SnPb3Cl4I4 (#1) | DFT-HSE06 (remark: doubtful: it includes the strain energy of another functional's geometry) | enthalpy of mixing ΔH_mix from the C2/m end members PbClI and SnClI: 1.408 meV atom⁻¹